formula; symmetry; functional; result
KSn₂Sb₂; C2/m, #12; r2SCAN+rVV10; ΔE_f -0.26 eV per atom
TiTaB₃(010) slab; Cmcm, #63; r2SCAN meta-GGA; surface formation energy 4.01 J m-2